Simulation summary

## rhombohedral As2 Ca1 Ga2 O7 [R32]
r2SCAN+rVV10 results
volume per atom: 15.0 Å^3/atom

## wurtz-stannite Cu₂MgSiS₄, wavelength: 589
HSE06 with independent particles, at long wavelengths results
zero-frequency refractive index n(0) from HSE06 bands in the IPA: 2.31
long-wavelength birefringence in the independent-particle approximation with HSE06 bands: 0.047

## triclinic Cu1 Mn8 O48 Te8 Y7 [P1]
r2SCAN+U results
crystallographic density Dx: 5.48 g/cm³
energy relative to competing phases: 11 meV/atom

## monoclinic Gd2 O5 Zr1 [C2/c], (100) slab
DFT-r2SCAN results
surface energy: 1.08 J/m2